First-principles data

At the HSE06@PBE level, CdCa₅O₆ [P2/m] shows a calculated E_g of 4.55 eV.

According to mBJ, N_O (next to 1 Ti) in MoV₂TiO₁₀ [P4] (substituted fraction x = 1/20) (remark: doubtful: the moment doesn't fit the electron count, so bands are partly filled on this k-mesh) has a calculated max. energy gap near E_F of 2.071 eV and a calculated ε(lowest unoccupied) − ε(highest occupied) of 0.000 eV.

At the HSE06@PBE level, a two-dimensional structure of ordered MoS₀.₅Se₁.₅ [P2/m] (1L) (remark: doubtful) shows an electron affinity of 3.25 eV.

According to SCAN, open-framework silicon (Si24) has a calculated max. energy gap near E_F of 0.765 eV and a calculated ε(lowest unoccupied) − ε(highest occupied) of 0.765 eV. As measured, it has a band gap of 1.35 eV (Si24, quasi-direct).